Crystal & Symmetry & Functional & Remark & Formation energy [eV per atom] \\
\hline
LaGd2Al3Te6 & P1, triclinic & MACE-MPA-0 (machine-learned potential) & - & -0.97 \\
Mn2CoIn & P4mm, tetragonal & r²SCAN & - & 0.03 \\
Li3HfZr2Se6 & P-31m & SCAN+rVV10 & - & -1.51 \\
Ca2PtNiGe2 & P-4m2 & HSE & - & -0.65 \\
SnAuAgIn & I-4m2, tetragonal & HSE & - & 0.01 \\
BiSe2S3F & P1, triclinic & rVV10 & - & -0.48 \\
Ag4Li2InGa & P4/mmm & r²SCAN & - & -0.21 \\
ordered HgGa0.5Al0.5 & C2/m, monoclinic & PBEsol+D3 & doubtful: it includes the strain energy of another functional's geometry & 0.03 \\
ordered AlP0.5Sb0.5 & Pmn2_1, orthorhombic & vdW-DF3-opt2 & - & -0.34 \\
RuIr4 & R-3m & HSE & - & -0.02 \\
GaAlBP3 & Imm2 & RPA@r²SCAN & - & -0.40 \\
ZrTiBr8 & P2 & r²SCAN-L & doubtful: it includes the strain energy of another functional's geometry & -1.57 \\
ordered Ta0.5Nb0.5W3 & P4/mmm, tetragonal & HSE & - & -0.08 \\
Ba3La4S9 & R3 & SevenNet-l3i5 (machine-learned potential) & - & -2.12 \\
NiCu3In2 & P-3m1, trigonal & mBEEF & - & -0.02 \\
La2IrNi2 & Immm, orthorhombic & PET-OMat-S (machine-learned potential) & - & -0.48 \\
BaSrSnS4 & Ama2, orthorhombic & GGA-PBEsol & - & -1.47 \\
ordered Ru2CS0.5Se0.5 & P-6m2, hexagonal & HSE & - & 0.27 \\
TaNbWSi6 & P2, monoclinic & BEEF-vdW & - & -0.41 \\
SnPtS2Te2 & P2/m, monoclinic & HSE06+D3(BJ) & - & -0.44 \\
HgBe5S3Se3 & P3m1, trigonal & GGA-PBEsol & - & -0.74 \\
GaAl4N5 & I4/m & rSCAN & doubtful: it includes the strain energy of another functional's geometry & -1.26 \\
In3Se2S2 & C2/m, monoclinic & HSE & - & -0.58 \\
ordered AsSeI0.25Br0.75 & Cm, monoclinic & DFT-LDA & doubtful: it includes the strain energy of another functional's geometry & -0.40 \\